formula	system	method	effective coordination number of Y	mean bond length of Y [Å]	effective coordination number of Hf	mean bond length of Hf [Å]	effective coordination number of Zr	mean bond length of Zr [Å]
polar Pca2₁ phase of Hf₀.₅Zr₀.₅O₂ with 6.25 cat.% Y and 3.12 cat.% W	stress-free, one quasi-random Zr15Hf14Y2WO64 cell	r2SCAN+rVV10	6.7	2.259	6.7	2.132	6.7	2.145